Q: What does PET-OMat-S+D3(BJ) (machine-learned potential) give for GeGaPSe in P3m1, no. 156?
A: The atomic volume is 22.4 A^3/atom.

Q: What does r2SCAN meta-GGA give for the Ni-Co-Ga compound NiCo2Ga3 in P4/mmm, no. 123?
A: The atomic volume is 11.7 A^3/atom.